Computed values

Crystal & Space group & System & Method & Remark & Result \\
\hline
BaCaSn & Pnma & - & HSE06 & - & calculated electronic band gap 0.6 eV \\
MoWCl$_6$Br$_2$ & Imm2 & - & PET-OMat-S (machine-learned potential) & doubtful: it includes the strain energy of another functional's geometry & ΔH$_f$ -1.0 eV/atom \\
ScNiGa$_2$(010) & Cmcm & d$_{slab}$ = 4.7 Å & HSE06 & doubtful & electronic DOS in a window of about ±0.2 eV centered on the Fermi energy 0.507 states/eV per atom \\
CsO(110) & Cmce & d$_{slab}$ = 10.6 Å & PET-OMAD-S (machine-learned potential) & - & surface formation energy 0.2 J/m² \\